First-principles data

| Crystal | Symmetry | Case | Functional | Remark | Result |
|---|---|---|---|---|---|
| amorphous InGaZnO4 generated with a cooling rate of 270 K/ps | - | In atom (with a share of the trapped electrons; neighbours O at 2.04, 2.14, 2.32 and 2.46 Å; nearest metal In at 2.84 Å; 3.39 Å from the defect) at interstitial H (charge -1; as a hydroxyl; nearest metals Ga at 2.3 Å, Ga at 2.3 Å, Zn at 2.4 Å, Zn at 2.5 Å and In at 3.2 Å) | HSE06 ΔSCF on r2SCAN geometries | not checked against measurements; a learned potential made the glass; metals trap two of the electrons, and in HSE06 such forms are almost never as stable as charge +1; includes a lasting rearrangement of the glass; without the cell's charged background, about 0.2 eV higher per unit of positive charge | In 3d chemical shift in binding energy, referenced to the average of all In sites in the defect-free film -0.43 eV |
| inward diffusion of N at the Al-terminated Al3Ta(110) surface | - | 1.4 N atoms/nm², from its most stable site up to 2.15 Å deep to that 2.15 to 4.3 Å deep | rev-vdW-DF2 | not checked against measurements | ZPE-uncorrected overall barrier 1.26 eV; ZPE-corrected barrier minus uncorrected barrier -0.01 eV; rate prefactor ν at 300 °C 4.9e+12 s⁻¹ |
| amorphous oxide with a metal composition of In:Ga:Zn = 3:2:1 | - | O atom (bonded to 3 In and 1 Zn; 2.77 Å from the defect) at an O vacancy (charge +2; the missing O was bonded to 3 In and 1 Ga; nearest metals In at 2.1 Å, In at 2.5 Å, In at 2.5 Å, Ga at 2.8 Å and Ga at 3.7 Å) | HSE06 on r2SCAN geometries | such values missed their lab check; a learned potential made the glass | ¹⁷O quadrupolar coupling constant C_Q 2.85 MHz |
| the gas-phase reaction BiH2(tBu) → BiH + isobutane | - | - | ωB97M-V//PBE0-D3(BJ) | not checked against measurements; spin-orbit coupling is treated only roughly | enthalpy of reaction at 298 K -25.6 kJ/mol; free energy change ΔG for the reaction at 298 K, 1 bar -65 kJ/mol; free energy change ΔG for the reaction at 500 K, 1 bar -91 kJ/mol; free energy change ΔG for the reaction at 700 K, 1 bar -116 kJ/mol |
| Si dangling bond, Si_3 backbonds, near the SiO2/Si0.75Ge0.25(001) interface with Si0.75Ge0.25 pseudomorphic to Si | - | 0.8 Å into the Si0.75Ge0.25 from interface 2, total charge 0, reaction: Si• + H2 → Si-H + H | RPBE + transition-state theory with a kT/h prefactor | one path at one site in one model; the released atom ends up bonded, not free; an end point may not be fully relaxed; the path dips below its end; the same calculation in HSE06 missed its lab check | base-10 logarithm of the reverse rate constant (s⁻¹) including zero-point energy at 125 °C 3.6; base-10 logarithm of the reverse rate constant (s⁻¹) including zero-point energy at 400 °C 7.6 |
| H-covered Si(001)-2×1 with unrebonded SB steps | - | reaction AsH3(g) + H* → AsH2* + H2(g) (exchange with a surface group; the two bonds swap partners) at a surface Si atom at a step's edge, 4.73 nm² simulation cell | ωB97M-V//r2SCAN+rVV10 with a CCSD(T) cluster correction | not checked against measurements | adsorption energy before reaction, E(adsorbed) − E(separated) -0.27 eV; energy of the separated products relative to the separated reactants -0.30 eV; reaction energy from separated reactants to adsorbed products, before desorption -0.34 eV; E_des of the gaseous product 0.03 eV |
| NiAl(110) (clean surface) | - | HfCl4 adsorbed on a full inhibitor layer of aniline (bound by aniline → C6H6N* + ½ H2; 4.3 per nm²), less one molecule per cell,, 0.92 nm² periodic slab model | optB88-vdW//r2SCAN+rVV10 | not checked against measurements | energy change on adsorption of the intact molecule (negative if bound) -0.78 eV |
| 3R-MoS2 | R3m | interstitial Mg, with the pure elements as reservoirs | rev-vdW-DF2 with HSE06 band edges | a lower state may be missing; not checked against measurements | formation energy (EF = Eg/2) -0.07 eV; equilibrium charge state for a mid-gap Fermi level 2 e |
| beta1-PdZn | - | relaxed using the r2SCAN functional | HSE06 | - | average Fermi velocity 14.1 ×10⁵ m/s |
| LiPd2Sn | Fm-3m | relaxed using the r2SCAN functional | HSE06 | the lattice has imaginary phonons at 295 K in one or more functionals | resistivity–mean free path product, constant-λ approximation 8.30 ×10⁻¹⁶ Ω m² |
| charge-compensated Nd-doped tetragonal ZrO2 (P42/nmc) with Nd on 18.8% of cation sites and vacancies on 4.69% of O sites | - | zero stress, one Zr26Nd6O61 special quasirandom structure (SQS) | LDA | not checked against measurements; the tetragonal cell is distorted, and is tetragonal only on average; nearer to cubic than to tetragonal | ε∞ (mean) 5.35 |
| reaction MoI5(g) + e⁻ → MoI4⁺(g) + I(g) + 2e⁻ | - | - | PBE0-D3(BJ)//ωB97X-D3(BJ) | not checked against measurements | thermochemical threshold at 0 K 8.66 eV |
| an isolated pair of neutral Ne and I atoms | - | lowest electronic state found, the interaction energy over the bare nuclei's repulsion | scalar-relativistic r2SCAN | not checked against measurements | screening function at an interatomic distance of 3 Å 8.14e-06 |
| the reaction cyclo[CH2CH2CH2CH2CH2CH]* → cyclo[CH2CH2CH2CH2CHCH]* + H* on W(110) | - | - | r2SCAN+rVV10//rev-vdW-DF2 | the same calculation in rev-vdW-DF2 missed its lab check | transition-state energy relative to the adsorbed reactant 0.10 eV |
| SiHCl2 adsorbed on Co/Si-terminated CoSi(100) | - | - | rev-vdW-DF2 | - | q_ads (Bader) -0.15 e; change in work function due to adsorption of one adsorbate per 1.17 nm² 0.18 eV; highest harmonic vibrational frequency of the adsorbate 1649 cm-1 |
| gaseous AsCl2(NEtMe) | - | name: dichloro(ethylmethylamino)arsine | binary-encounter-Bethe (BEB) theory on Hartree-Fock orbitals with an ωB97M-V threshold | not checked against measurements | peak value of the total electron ionisation cross-section Q_ion 19.5 Å²; E(σ_max) for electron-impact ionization 72 eV |